First-principles data

Task: estimate the DFT-PBE result for AuPt [P4/mmm] (remark: doubtful: it includes the strain energy of another functional's geometry).
Answer: ΔE_mix vs. Fm-3m Pt and Fm-3m Au 94.29 meV atom⁻¹